DFT results

Formula  Symmetry  System  Theory  Softest optical mode frequency at q = 0 (negative if unstable) [cm⁻¹]  Average high-frequency dielectric constant  Orientationally averaged refractive index in the long-wavelength limit
rhombohedral AgCl3Mg  R-3  +4.5% biaxial strain in the (0001) plane, other dimensions held  DFT-PBEsol  31.12  3.394  1.842